Computed values

Compound, Symmetry, Case, Functional, Result
OSeZr, "P4/nmm, No. 129", -, DFT (r2SCAN), calculated widest gap near the Fermi level 1.009 eV; calculated gap between filled and empty levels 1.009 eV
S5SeZn6, "P3m1, No. 156", "point defect P_S (site 3 of 5), substitution level 1/20", DFT (PBEsol), lattice constant a 3.811 Å; lattice constant c 18.84 Å; mean distance from the doped site to its 4 nearest neighbours 2.288 Å; change in volume per atom 0.300 %
GaO3Y, "R3c, No. 161", -, DFT (PBE), longitudinal speed of sound in a polycrystal 6.044 km/s; transverse speed of sound in a polycrystal 3.287 km/s; elastic Debye temperature 480.5 K
ordered Ga0.6Al0.4P0.8As0.2, "Cm, No. 8", "(010) face, 3.9 Å thick film", WC, electron affinity 3.81 eV